Calculated properties

Compound, Space group, System, Method, θD from the mean sound velocity [K], measured
InAl2N2As, I-4m2, -, PBEsol, 422.9, -
TiNbN, P3m1, -, PBEsol, 579.9, -
α-molybdenum diboride, P6/mmm, cell parameters taken from NbB2, rev-vdW-DF2, 676.0, "unstrained MoB2 (phase not stated): Debye temperature = 534 K (calorimetric, low-temperature heat capacity)"
α-zirconium monosilicide, -, -, PBEsol, 530.8, -
NiCuRu, P3m1, -, PBEsol, 461.7, -
TiNbC2, P4/mmm, -, PBEsol, 859.4, -
ordered Sn0.25Si0.75O2, Immm, -, PET-OMAD-S (machine-learned potential), 856.9, -
tungsten aluminum boride, Cmcm, -, PBEsol, 556.2, -
RuAu, P-6m2, -, PBEsol, 268.4, -
ordered PbTe0.25S0.75, Pm-3m, -, PBEsol, 213.9, -
TiTaW2, P4/mmm, -, PBE, 276.0, -
platinum ditelluride, P-3m1, -, PBEsol, 223.9, -
Al3BN2P2, P-4m2, -, LDA, 819.5, -
Sn4Te3Se, Pm-3m, -, PBEsol, 224.0, -
ordered In0.5Al0.5N, R3m, -, PBEsol, 524.3, -
SrAl4, Fmmm, -, PBEsol, 351.5, -